DFT results

We ran r²SCAN molecular dynamics on a lattice Sb atom given an initial recoil energy in Sb2Te3 (antimony(III) telluride) (quintuple-layer tetradymite, 6 bonded Te, 140 atoms at 0 K with the r2SCAN+rVV10 lattice, PKA direction roughly 3° from [11-20], 43° from pointing at a bonded neighbour, its line passing 0.2 Å from the Sb atom 4.3 Å ahead) (remark: not checked against measurements; from the kinematics of one head-on collision with a free atom) and found that its threshold H ion energy for any lasting displacement damage is 222 eV, its threshold He ion energy for any lasting displacement damage is 58.7 eV, its threshold B ion energy for any lasting displacement damage is 24.2 eV, its threshold F ion energy for any lasting displacement damage is 15.5 eV, its threshold Ar ion energy for any lasting displacement damage is 9.73 eV and its threshold As ion energy for any lasting displacement damage is 7.68 eV.